Within HSE06 on r2SCAN geometries, an O atom (bonded to 1 In, 1 Ga and 1 Zn at 1.82 to 2.06 Å) in amorphous InGaZnO4 quenched at 270 K/ps (pristine, quenched model 5) (remark: such values missed their lab check; a learned potential made the glass) is found to have a quadrupole coupling C_Q of ¹⁷O of 6.45 MHz.